First-principles data

We ran HSE06 on Sb_Si in trigonal BaCaCu2Si2 [P-3m1, no. 164] (site fraction 1/8) (remark: doubtful) and found that its D(E) averaged from about 0.4 eV below to about 0.4 eV above EF is 0.350 states/eV per atom.
When Cu_Zn in monoclinic AgZnBi [C2/m, no. 12] (site fraction 1/8) is calculated with AM05, the D(E) averaged from about 0.4 eV below to about 0.4 eV above EF is 0.270 states/eV per atom.
When tetragonal TaIr3Si2 [P4/mmm, no. 123] is calculated with rev-vdW-DF2, the D(E) averaged from about 0.4 eV below to about 0.4 eV above EF is 0.492 states/eV per atom.
When Mn_Ir in tetragonal IrNi2Zn4 [I4/mmm, no. 139] (site fraction 1/4) is calculated with BEEF-vdW, the D(E) averaged from about 0.4 eV below to about 0.4 eV above EF is 0.454 states/eV per atom, the spin polarization around the Fermi energy is -18.97 %, the M_tot per cell is 3.094 μB and the highest spin moment of any atom is 2.969 μB.
We ran r²SCAN on V_Ag^{0} (site 1 of 3) in monoclinic Ag3In [C2/m, no. 12] (32-atom host supercell) and found that its D(E) averaged from about 0.4 eV below to about 0.4 eV above EF is 0.314 states/eV per atom.
When Fe_Ga (site 3 of 8) in monoclinic Ga8N3P3Sb2 [Cm, no. 8] (dopant: Fe, 6.25%) is calculated with r2SCAN+rVV10, the D(E) averaged from about 0.4 eV below to about 0.4 eV above EF is 0.095 states/eV per atom, the spin polarization around the Fermi energy is -12.17 %, the M_tot per cell is 3.931 μB and the highest spin moment of any atom is 3.231 μB.
We ran PBEsol on TaNb3Pt8 [Immm] and found that its D(E) averaged from about 0.4 eV below to about 0.4 eV above EF is 0.458 states/eV per atom, its Hill shear modulus is 70.05 GPa, its VRH Young's modulus is 193.2 GPa, its maximum zone-centre phonon frequency ω_max of the modelled cell is 204.2 1/cm, its Poisson's ratio νH in the Hill approximation is 0.379 and its aggregate compressional wave velocity VP is 4.530 km/s.
When 1T'-tantalum ditelluride [C2/m, no. 12] is calculated with r2SCAN+D3(BJ), the D(E) averaged from about 0.4 eV below to about 0.4 eV above EF is 0.365 states/eV per atom.
We ran HSE06 on tetragonal Sr2PdGa10 [I4/mmm, no. 139] and found that its D(E) averaged from about 0.4 eV below to about 0.4 eV above EF is 0.226 states/eV per atom.
When Au substituting for Cu (next to 2 Al, 6 Cu, 2 Nb and 2 Ta) in TaNbCu3Al3 [P4mm] (1 in 12) is calculated with r²SCAN, the D(E) averaged from about 0.4 eV below to about 0.4 eV above EF is 0.511 states/eV per atom.
We ran r²SCAN on Fe_Co^{0} in tetragonal Fe6CoSi [P4/mmm, no. 123] (32-atom host supercell) and found that its D(E) averaged from about 0.4 eV below to about 0.4 eV above EF is 0.566 states/eV per atom, its spin polarization around the Fermi energy is -38.61 %, its M_tot per cell is 68.73 μB and its highest spin moment of any atom is 2.810 μB.
When Ni_Al (next to 9 Al and 5 Ru) in tetragonal Ru2Al3 [I4/mmm, no. 139] (site fraction 1/27) is calculated with r2SCAN-L, the D(E) averaged from about 0.4 eV below to about 0.4 eV above EF is 0.441 states/eV per atom.
We ran PBEsol on In_Au in hexagonal Mg3Au [P63cm, no. 185] (site fraction 1/6) and found that its D(E) averaged from about 0.4 eV below to about 0.4 eV above EF is 0.286 states/eV per atom.
When a neutral N vacancy (next to 6 Sc) in YSc2N3 [P-3m1] (24-atom cell) is calculated with WC, the D(E) averaged from about 0.4 eV below to about 0.4 eV above EF is 0.177 states/eV per atom.
When Ga_Zn in hexagonal BaNi3Zn2 [P6/mmm, no. 191] (dopant: Ga, 16.7%) is calculated with OFR2, the D(E) averaged from about 0.4 eV below to about 0.4 eV above EF is 0.495 states/eV per atom.
When cubic TaPtSi [F-43m, no. 216] is calculated with LDA, the D(E) averaged from about 0.4 eV below to about 0.4 eV above EF is 1.036 states/eV per atom.
We ran AM05 on orthorhombic TaTi2Fe [Ama2, no. 40] and found that its D(E) averaged from about 0.4 eV below to about 0.4 eV above EF is 1.141 states/eV per atom.
We ran AM05 on hexagonal Ba5Bi3 [P63/mcm, no. 193] and found that its D(E) averaged from about 0.4 eV below to about 0.4 eV above EF is 0.497 states/eV per atom.
We ran TM on Zr3CoPtNiAl3 [P3] and found that its D(E) averaged from about 0.4 eV below to about 0.4 eV above EF is 0.484 states/eV per atom.
When Bi substituting for Sn (4-fold site) in SrPdAuSn2 [Cmme] (1 in 12) is calculated with HSE06, the D(E) averaged from about 0.4 eV below to about 0.4 eV above EF is 0.365 states/eV per atom.
When tetragonal Ca8As5S [I-4, no. 82] is calculated with r²SCAN, the D(E) averaged from about 0.4 eV below to about 0.4 eV above EF is 0.470 states/eV per atom.
We ran rev-vdW-DF2 on Sc_Ga^{0} (next to 8 Ga and 4 Hf) in tetragonal ScHfGa6 [P4/mmm, no. 123] (32-atom host supercell) and found that its D(E) averaged from about 0.4 eV below to about 0.4 eV above EF is 0.382 states/eV per atom.
When V_Te^{0} in hexagonal YScCTe [P63mc, no. 186] (32-atom host supercell) is calculated with TASK, the D(E) averaged from about 0.4 eV below to about 0.4 eV above EF is 0.291 states/eV per atom.
We ran r²SCAN on tetragonal Fe6SnSi [P4/mmm, no. 123] (remark: doubtful: it relaxed to a cell whose proportions differ from the given one's by over 8%) and found that its D(E) averaged from about 0.4 eV below to about 0.4 eV above EF is 0.591 states/eV per atom, its spin polarization around the Fermi energy is -41.71 % and its highest spin moment of any atom is 2.740 μB.